Task: estimate the GGA-PBEsol result for HfSrP2 [R-3m, #166] (at 0.5 GPa).
Answer: ΔV/V -0.596 %